DFT results

CNNbTa in No. 156, uniaxial strain ε = -1.2% along [0001]
functional: AM05
average DOS within approximately ±0.2 eV of the Fermi level: 0.507 states/eV per atom
average vF: 3.813 10⁵ m/s

Co3Fe3Ni4 in No. 99, uniaxial strain ε = +1% along [001]
functional: PBE
average DOS within approximately ±0.2 eV of the Fermi level: 0.821 states/eV per atom
spin polarization near EF: -58.21 %
maximum site-projected spin moment: 2.651 Bohr magnetons
E(ε) − E(0): 0.713 meV per atom
axial stress under uniaxial loading (tensile positive): 1.962 GPa

VMo3N4 in P-3m1
functional: LDA
average DOS within approximately ±0.2 eV of the Fermi level: 0.412 states/eV per atom

bcc Fe
functional: PBEsol
average DOS within approximately ±0.2 eV of the Fermi level: 0.962 states/eV per atom
average vF: 3.982 10⁵ m/s
spin polarization near EF: 46.95 %
maximum site-projected spin moment: 2.241 Bohr magnetons
free-carrier plasma energy averaged over all directions: 6.674 eV
product of resistivity and electron mean free path, averaged over directions: 5.425 10⁻¹⁶ Ω m²
expt.: ordered moment = 2.22 μB (bcc, for Fe, polarised neutron diffraction), plasma energy = 3.94 eV (from infrared Drude fit, optical)

monoclinic P2W, +3% strain along [001], no Poisson relaxation
functional: PBEsol
average DOS within approximately ±0.2 eV of the Fermi level: 0.252 states/eV per atom
E(ε) − E(0): 15.28 meV per atom
axial stress under uniaxial loading (tensile positive): 11.02 GPa

IrMoO5 in Amm2, -2.4% biaxial strain in the (001) plane, other dimensions held
functional: PBEsol
average DOS within approximately ±0.2 eV of the Fermi level: 0.247 states/eV per atom
E(ε) − E(0): 32.11 meV per atom
mean in-plane normal stress in the tension-positive convention: -17.12 GPa

CGeSiSn in No. 160, (0001) biaxial strain, ε = -2%
functional: PBE+D3(BJ)
average DOS within approximately ±0.2 eV of the Fermi level: 0.064 states/eV per atom

hcp Os
functional: LDA
average DOS within approximately ±0.2 eV of the Fermi level: 0.595 states/eV per atom
average vF: 7.966 10⁵ m/s

V3FeSi4 in R3
functional: PBE
average DOS within approximately ±0.2 eV of the Fermi level: 0.715 states/eV per atom

MoN3Zr2 in No. 71, pressurized to 12 GPa
functional: SCAN
average DOS within approximately ±0.2 eV of the Fermi level: 0.367 states/eV per atom

O4TaTi in No. 119, pressurized to 12 GPa
functional: PBE
average DOS within approximately ±0.2 eV of the Fermi level: 0.600 states/eV per atom

C4Si5Sn in No. 160, pressurized to 3 GPa
functional: GFN1-xTB (tight binding)
average DOS within approximately ±0.2 eV of the Fermi level: 0.135 states/eV per atom

Pt3PdGe2Si2 in Pm, +1% biaxial strain in the (001) plane
functional: PBEsol
average DOS within approximately ±0.2 eV of the Fermi level: 0.243 states/eV per atom
E(ε) − E(0): 1.912 meV per atom
mean in-plane normal stress in the tension-positive convention: 2.251 GPa

rocksalt InN
functional: WC
remark: doubtful
average DOS within approximately ±0.2 eV of the Fermi level: 0.018 states/eV per atom

MoNbP4Ta2 in No. 25
functional: LDA
average DOS within approximately ±0.2 eV of the Fermi level: 0.322 states/eV per atom

MoOsTa2 in No. 225, (001) biaxial strain, ε = +3%
functional: PBE
average DOS within approximately ±0.2 eV of the Fermi level: 0.290 states/eV per atom
average vF: 4.646 10⁵ m/s
E(ε) − E(0): 47.80 meV per atom
mean in-plane normal stress in the tension-positive convention: 14.91 GPa

CoFe4Mn3 in No. 12, +2% strain along [100], no Poisson relaxation
functional: PBEsol
remark: doubtful
average DOS within approximately ±0.2 eV of the Fermi level: 0.983 states/eV per atom
spin polarization near EF: 43.91 %
maximum site-projected spin moment: 2.397 Bohr magnetons
E(ε) − E(0): 5.284 meV per atom
axial stress under uniaxial loading (tensile positive): 7.545 GPa

TiMoN2 in P-6m2
functional: r2SCAN
average DOS within approximately ±0.2 eV of the Fermi level: 0.555 states/eV per atom
average vF: 2.434 10⁵ m/s

O3SrV in No. 221, fixed SrMoO3 cell
functional: PBE
average DOS within approximately ±0.2 eV of the Fermi level: 0.405 states/eV per atom

Cd in No. 225, pressurized to 8 GPa
functional: PBE
average DOS within approximately ±0.2 eV of the Fermi level: 0.370 states/eV per atom
G_VRH: 7.11 GPa
E_VRH: 20.74 GPa
elastic stiffness coefficient c11: 115.3 GPa
elastic stiffness coefficient c12: 69.96 GPa
elastic stiffness coefficient c44: 2.38 GPa
expt.: Cd (A3, P63/mmc) at ambient pressure: Young's modulus = 49.9 GPa; Cd (hcp (A3), P63/mmc) at ambient pressure: shear modulus = 24.52 GPa

HfTe2 in No. 164, (0001) biaxial strain, ε = -1%
functional: PBE+rVV10L
average DOS within approximately ±0.2 eV of the Fermi level: 0.295 states/eV per atom
average vF: 5.053 10⁵ m/s
E(ε) − E(0): 1.515 meV per atom
mean in-plane normal stress in the tension-positive convention: -0.791 GPa

BaLi4MgSi2 in No. 25, (100) biaxial strain, ε = -3.6%
functional: LDA
remark: doubtful: the average over energy may be far from the value at the Fermi level itself, and can even change the other way
average DOS within approximately ±0.2 eV of the Fermi level: 0.181 states/eV per atom

AsGaTi6 in No. 187, (0001) biaxial strain, ε = +2%
functional: PBEsol
average DOS within approximately ±0.2 eV of the Fermi level: 0.910 states/eV per atom
mean in-plane normal stress in the tension-positive convention: 4.714 GPa

BP in Fm-3m
functional: optB88-vdW
average DOS within approximately ±0.2 eV of the Fermi level: 0.381 states/eV per atom
average vF: 11.15 10⁵ m/s